TiNi6Ge (P4/mmm), neutral Ge-on-Ti antisite, 32-atom cell, from the pure elements; HSE06 hybrid DFT (remark: doubtful: it includes the strain energy of another functional's geometry); defect formation enthalpy ΔH$_{f}$ 0.90 eV